First-principles data

Within HSE06, a thin film exposing the (001) face of NaAsF6 (about 8 Å thick (on the ordered crystal's own axes), with Br for the outermost F) is found to have an EA of 3.95 eV.